Computed values

At the r²SCAN level, orthorhombic MgCoNi (Imma) shows a shear modulus of 62.7 GPa, an E of 162 GPa, a Poisson's ratio ν of 0.29, a D_calc of 5.96 g/cm3, a B of 128 GPa and a universal anisotropy index A^U of 0.31.

At the r2SCAN+rVV10 level, monoclinic K2CaMgBr6 (P21/c) shows an electric field gradient Vzz at K of -0.68 ×10²¹ V/m², an EFG asymmetry parameter η at the K site of 0.04, a size of the K NMR quadrupolar coupling CQ of 0.996 MHz, a K NQR frequency ν_NQR (highest line) of 0.498 MHz, an electric field gradient Vzz at Ca of 0.31 ×10²¹ V/m² and an EFG asymmetry parameter η at the Ca site of 0.17.

At the r2SCAN+U level, orthorhombic La3MoO7 (Cmcm) shows an electron effective mass of 1.20 m_0.

According to r2SCAN+rVV10, C6H8Ag2N4O6S (P-1) has an O–H nearest-neighbor distance of 0.98 Å, a C–H nearest-neighbor distance of 1.08 Å, a C–N nearest-neighbor distance of 1.31 Å, a C–C nearest-neighbor distance of 1.39 Å, an O–S nearest-neighbor distance of 1.48 Å and an Ag–N nearest-neighbor distance of 2.21 Å.

At the r²SCAN level, monoclinic Li2Ag2Al (C2/m) shows a volume per atom of 16 Å³ per atom.

At the r²SCAN level, LaCo6Si6 (P6/mmm) shows a volume per atom of 13 Å³ per atom.

According to r²SCAN, tetragonal VNi9Ge2 (P4/mmm) has an orbital-resolved DOS at EF for V 3d (eV⁻¹ per V atom) of 1.02, an orbital-resolved DOS at EF for Ni 3d (eV⁻¹ per Ni atom) of 0.36, an orbital-resolved DOS at EF for Ge 4s (eV⁻¹ per Ge atom) of 0.005 and an orbital-resolved DOS at EF for Ge 4p (eV⁻¹ per Ge atom) of 0.27.

At the r2SCAN+rVV10 level, orthorhombic Ge3AsTe4 (Imm2) shows a resistivity–mean free path product along the worst axis of 22.2 ×10⁻¹⁶ Ω m².

According to r²SCAN, tetragonal Am2ReO5 (I4/m) has a VB1–VB2 splitting in the spin channel of the VBM of 0.00 eV.

According to r²SCAN, rhombohedral K2VTe3O12 (R-3m) has a VB1–VB2 splitting in the spin channel of the VBM of 1.62 eV.

At the r²SCAN level, La3Tl2Sn5 (Cmmm) shows a mean Bader charge on lanthanum atoms of 1.35 e, a mean Bader charge on thallium atoms of -0.34 e and a mean Bader charge on tin atoms of -0.68 e.

At the r²SCAN level, Co2AuAl3 (P4/mmm) shows a total DOS at the Fermi energy calculated with SOC of 0.24 per eV per atom.

At the r²SCAN level, orthorhombic CaAg3In2 (Cmcm) shows an ε2^inter(0.5 eV) of 107, an ε2^inter(0.75 eV) of 64, an ε2^inter(1 eV) of 38, an ε2^inter(1.25 eV) of 25, an ε2^inter(1.5 eV) of 20 and an ε2^inter(2 eV) of 17.

According to r²SCAN, hexagonal YMgIr (P-62m) has a reflectivity at 450 nm of 57 %, a reflectivity at 550 nm of 56 %, a reflectivity at 633 nm of 58 % and a reflectivity at 650 nm of 58 %.

According to r2SCAN+rVV10, tetragonal BaPtSb (I41md) has an elastic tensor component C11 of 99.3 GPa, an elastic tensor component C12 of 44.3 GPa, an elastic tensor component C13 of 58.2 GPa, an elastic tensor component C33 of 137 GPa, an elastic tensor component C44 of 28.3 GPa and an elastic tensor component C66 of 32.6 GPa.

At the r²SCAN level, rhombohedral Sc8C3OS3 (R-3m) shows a shear modulus of 92.9 GPa, an E of 224 GPa, a Poisson's ratio ν of 0.20, a D_calc of 3.62 g/cm3, a B of 125 GPa and a universal anisotropy index A^U of 0.14.

According to r²SCAN, tetragonal W2Rh9Cu (P4/mmm) has an average Bader volume of W of 12.8 Å^3, an average Bader volume of Rh of 14.4 Å^3 and an average Bader volume of Cu of 10.9 Å^3.

At the r²SCAN level, orthorhombic VPd2Au5 (Pbam) shows a Pd–Au nearest-neighbor distance of 2.79 Å and a V–Au nearest-neighbor distance of 2.80 Å.

At the r²SCAN level, monoclinic La6Si11 (P21/c) shows a D(EF) of 0.38 per eV per atom.

According to r²SCAN, trigonal LiBaRh2As2 (P-3m1) has a resistivity–mean free path product along the worst axis of 22.6 ×10⁻¹⁶ Ω m².

At the HSE level, rhombohedral BiIrS2 (R-3m) shows a calculated E_gap of 0.0 eV.

According to r2SCAN+rVV10, monoclinic InNpBr4 (C2/c) has an E_f of -1.5 eV per atom.

At the r²SCAN level, cubic TiTaMn2 (Fm-3m) shows an E_f of -0.1 eV per atom.

At the r²SCAN level, rhombohedral Ba8Bi10O27 (R-3) shows a bulk modulus B0 of 102 GPa.